Simulation summary

## interstitial-type O defect near the boundary of non-crystalline HfO2 on non-crystalline InGaZn4O7, 2.8 Å into the amorphous InGaZn4O7 from interface 1, bonded to 1 In + 1 O + 1 Zn at charge +1, bonded to 1 Ga + 3 Zn at charge -2
HSE06 results
remark: one site in one model; a metastable level; the glass itself may hold the carrier; the defect moves or rebonds away from this site; its depth differs with its charge; this method missed its lab check; includes rebonding
optical (vertical) transition level ε_opt(-1→-2) with respect to the valence band maximum of amorphous InGaZn4O7: 3.37 eV
E_relax after vertical transition (-1 → -2): 1.68 eV
ΔQ (-1/-2): 13.4 amu^½ Å